one-shot HSE06 on r2SCAN+rVV10 orbitals and geometries predicts that an isolated slab with 6 metal-atom layers built from bulk non-polar Pbcn HfO2 in the (010) orientation (orientation given for a 4.9 × 5.7 × 5.2 Å bulk cell, each surface carrying 1 adsorbed H2O per 25 Å²) (remark: not checked against measurements; it may have no barrier to the lower form; sensitive to the arrangement of H; only metastable) has a change in ionization potential relative to the bare film (from the bulk VBM, averaged over both surfaces) of -0.57 eV.